Simulation summary

Calculations on BaCaRh2H6 (P4mm) with DFT (r2SCAN) yield an enthalpy of formation of -0.60 eV per atom.